Simulation summary

TiAl₃(001) grown on CoSi(100)
functional: r²SCAN+rVV10
work of separation: 3.62 J/m²
shortest distance across: 2.17 Å
contact potential: -0.310 eV

Rb₂TeCl₆(100) grown on HfO₂(010) [Pbca]
functional: r²SCAN+rVV10
work of separation: 0.465 J/m²
shortest distance across: 2.66 Å
interface dipole: -2.53 eV

YZn(110) grown on TiN(100)
functional: r²SCAN+rVV10
work of separation: 1.96 J/m²
shortest distance across: 2.21 Å
contact potential: 0.911 eV

InTe(110) grown on CuAl(112̄)
functional: r²SCAN+rVV10
work of separation: 1.32 J/m²
shortest distance across: 2.50 Å
contact potential: -0.185 eV

Na₃P(101̄1) grown on CuGaS₂(101)
functional: r²SCAN+rVV10
work of separation: 1.11 J/m²
shortest distance across: 2.09 Å
interface dipole: -1.88 eV

P4/mmm TiAl(101) on Pm-3m Ca3PN(100), fit 3
functional: r²SCAN+rVV10
remark: this method failed a lab check: work of separation
work of separation: 1.91 J/m²

KMgF₃(100) grown on Si(100)
functional: r²SCAN+rVV10
work of separation: 0.468 J/m²
shortest distance across: 2.49 Å
interface dipole: -1.04 eV

Pm-3m ScAl3(110) on Pm-3m TlBr(110)
functional: r²SCAN+rVV10
remark: this method failed a lab check: work of separation
work of separation: 1.14 J/m²